DFT results

When RbYO$_2$ (R-3m, No. 166) (+1.12% shear strain between [11-20] and [1-100]) is calculated with DFT (PBEsol) (remark: doubtful), the conduction-band effective mass is 0.58 m_0.